DFT results

Compound  Symmetry  System  Method  Remark  Result
Ga2MnWO8  Cmmm  (010) surface, 10.0 Å film  PBEsol+DMFT  -  largest paramagnetic-state d-shell local moment at long times 2.978 μB; largest unscreened (instantaneous) d-shell local moment 3.180 μB
L10 CoPt  P4/mmm, No. 123  Ta<sub>Co</sub>, 1/16 substitution  PBEsol+DMFT  -  largest paramagnetic-state d-shell local moment at long times 1.441 μB; largest unscreened (instantaneous) d-shell local moment 1.828 μB
orthorhombic Pt<sub>4</sub>NiAl<sub>2</sub>Co<sub>3</sub>  Amm2, No. 38  -  PBEsol+DMFT  -  largest paramagnetic-state d-shell local moment at long times 1.443 μB; largest unscreened (instantaneous) d-shell local moment 1.827 μB; ratio of the quasiparticle effective mass to the band mass 3.903
monoclinic NaRuBi<sub>2</sub>O<sub>6</sub>  P2<sub>1</sub>/c, No. 14  -  PBEsol+DMFT  not the ground state  largest paramagnetic-state d-shell local moment at long times 2.329 μB; largest unscreened (instantaneous) d-shell local moment 2.641 μB
Ti2Cr2GaS8  Imm2  neutral Ga-on-Cr antisite, 26-atom cell  PBEsol+DMFT  -  largest paramagnetic-state d-shell local moment at long times 3.003 μB; largest unscreened (instantaneous) d-shell local moment 3.251 μB
CaNbIr2Al  I-4m2  (100) surface, 8.3 Å film  PBEsol+DMFT  -  largest paramagnetic-state d-shell local moment at long times 0.420 μB; largest unscreened (instantaneous) d-shell local moment 1.805 μB; ratio of the quasiparticle effective mass to the band mass 1.127
AlB2-type titanium diboride  -  La<sub>Ti</sub>, 1/8 substitution  PBEsol+DMFT  -  largest paramagnetic-state d-shell local moment at long times 0.045 μB; largest unscreened (instantaneous) d-shell local moment 1.549 μB
hexagonal Y<sub>3</sub>NiAlS<sub>7</sub>  P6<sub>3</sub>, No. 173  -  PBEsol+DMFT  -  largest paramagnetic-state d-shell local moment at long times 1.741 μB; largest unscreened (instantaneous) d-shell local moment 1.827 μB
monoclinic LaCrOSe<sub>2</sub>  C2/m, No. 12  -  PBEsol+DMFT  -  largest paramagnetic-state d-shell local moment at long times 3.279 μB; largest unscreened (instantaneous) d-shell local moment 3.495 μB
orthorhombic HfCrAl<sub>4</sub>  Pmma, No. 51  V<sub>Cr</sub>[0], supercell of 24 atoms  PBEsol+DMFT  -  largest paramagnetic-state d-shell local moment at long times 1.510 μB; largest unscreened (instantaneous) d-shell local moment 2.455 μB
trigonal Rb<sub>2</sub>LiCrI<sub>6</sub> (10-10) surface  P-3m1, No. 164  6.8-Å-thick slab  PBEsol+DMFT  -  largest paramagnetic-state d-shell local moment at long times 3.378 μB; largest unscreened (instantaneous) d-shell local moment 3.556 μB
hexagonal Ru<sub>2</sub>Co<sub>3</sub>Cu<sub>5</sub>  P-6m2, No. 187  Pt<sub>Ru</sub>, Pt doping level: 16.7%  PBEsol+DMFT  -  largest paramagnetic-state d-shell local moment at long times 0.688 μB; largest unscreened (instantaneous) d-shell local moment 1.601 μB
rhombohedral Fe<sub>4</sub>Ni (10-11) surface  R-3m, No. 166  6.3-Å-thick slab  PBEsol+DMFT  -  largest paramagnetic-state d-shell local moment at long times 2.638 μB; largest unscreened (instantaneous) d-shell local moment 2.812 μB
tetragonal ordered Hf<sub>0.5</sub>Ti<sub>1.5</sub>CN  P4mm, No. 99  -  PBEsol+DMFT  -  largest paramagnetic-state d-shell local moment at long times 0.102 μB; largest unscreened (instantaneous) d-shell local moment 1.491 μB
tetragonal MoCo<sub>3</sub>  I4/mmm, No. 139  Fe<sub>Co</sub> (site 1 of 2), Fe doping level: 6.67%  PBEsol+DMFT  -  largest paramagnetic-state d-shell local moment at long times 1.563 μB; largest unscreened (instantaneous) d-shell local moment 2.235 μB
orthorhombic Fe<sub>3</sub>Co<sub>4</sub>NiB<sub>4</sub>  Cmm2, No. 35  -  PBEsol+DMFT  -  largest paramagnetic-state d-shell local moment at long times 1.262 μB; largest unscreened (instantaneous) d-shell local moment 2.080 μB